Calculated properties

| formula | space group | case | observed | method | result |
|---|---|---|---|---|---|
| Cu1 Hg1 P1 S4 | I-4 | - | - | r2SCAN+rVV10 | E_form -0.31 eV per atom |
| Fe2 O3 | C2/m | transition: Curie | Fe2 O3 (hematite, R-3c): Curie-Weiss temperature -2000 K | r2SCAN+U fit to orders | TC^MFA (total-energy mapping) 793 K; Weiss constant from a fit to ordered spin states -1363 K |
| Co6 Ga2 S2 Se7 | P31m | - | - | DFT-r2SCAN | highest magnetic moment on any atom 2.27 μB; net magnetization 0.00 T; energy of the lowest non-ferromagnetic order relative to the ferromagnetic state -175 meV per magnetic atom |
| Cd1 I3 Li1 | Pm | - | - | r2SCAN+rVV10 | layer exfoliation energy 13.1 meV/Å² |